{"formula": "amorphous HfO2 with 6.7 OH per nm²", "case": "reaction O-H* + HfCpCl3 → O-Hf(C5H5)Cl2* + HCl (HfCpCl3 = trichloro(cyclopentadienyl)hafnium) at a full inhibitor layer of aniline (bound by aniline + OH* → C6H6N* + H2O; 4.2 per nm²), 1.19 nm² cell", "xc": "r2SCAN+rVV10", "remark": "not checked against measurements; one patch of a glass that a learned potential made", "net reaction energy with reactants and products at infinite separation [eV]": 2.27}